Computed values

Formula; Symmetry; Case; Theory; Remark; Result
MgPb5Se2Te4; P3m1; -; PET-OMat-S (machine-learned potential); -; wavenumber of the lowest-lying optical phonon at the Brillouin zone centre (negative if imaginary) 18.81 cm^-1
chalcopyrite-type zinc tin antimonide; -; -; SCAN+rVV10; doubtful: it includes the strain energy of another functional's geometry; formation energy from the elements -0.02 eV/atom
HfTi2VO8; C222; +1.6% biaxial strain in the (100) plane, other dimensions held; SCAN; -; net magnetic moment μ 0.08 μB/atom
IrCo4Ni3; P3m1; -; PET-OMat-S (machine-learned potential); -; volume 11.5 Å3/atom